Simulation summary

We ran PBEsol on HSE06 geometries on a zinc-on-indium antisite in IGZO (InGaZnO4) [P2/m] (Ga and Zn ordered in rows, charge 0, spin 1/2, on the In site with 6 O at a mean 2.19 Å, about C2h symmetry, nucleus: Zn with 6 O at 2.04 to 2.29 Å, part of the defect, 2.04 Å from the atom with the most spin) and found that its quadrupole coupling constant of ⁶⁷Zn is 7.72 MHz and its Voronoi spin population of the atom is 0.094 electrons.

When a zinc vacancy neighboring zinc-site indium in zinc oxide (ZnO) (charge 0, spin 1/2, about C1 symmetry, nucleus: Zn with 4 O at 1.93 to 2.00 Å, 2.0 Å from the atom with the most spin) is calculated with r²SCAN on HSE06 geometries, the quadrupole coupling constant of ⁶⁷Zn is 14.2 MHz and the Voronoi spin population of the atom is 0.010 electrons.

When a zinc substitutional neighboring a boron substitutional in silicon (Si) (charge 0, spin 1/2, about Cs symmetry, nucleus: Zn with 3 Si at 2.34 to 2.42 Å, part of the defect, 2.42 Å from the atom with the most spin) is calculated with HSE (remark: the ground state is unsure; probably depends on the cell's size), the quadrupole coupling constant of ⁶⁷Zn is 50.7 MHz, the quadrupole asymmetry parameter is 0.81, the Voronoi spin population of the atom is 0.119 electrons, the s-orbital spin population in the atom's PAW sphere is -0.004 electrons, the p-orbital spin population in the atom's PAW sphere is 0.059 electrons and the d-orbital spin population in the atom's PAW sphere is 0.008 electrons.

We ran HSE on indium-site zinc in cubic indium oxide (charge +1, spin 1, on the In site with 6 O at a mean 2.19 Å, about C2 symmetry, nucleus: Zn with 4 O at 1.97 to 2.11 Å, part of the defect, 2.6 Å from the atom with the most spin) (remark: a lower, rearranged state exists) and found that its quadrupole coupling constant of ⁶⁷Zn is -9.40 MHz, its quadrupole asymmetry parameter is 0.40, its Voronoi spin population of the atom is 0.005 electrons, its s-orbital spin population in the atom's PAW sphere is -0.010 electrons, its p-orbital spin population in the atom's PAW sphere is -0.010 electrons and its d-orbital spin population in the atom's PAW sphere is 0.027 electrons.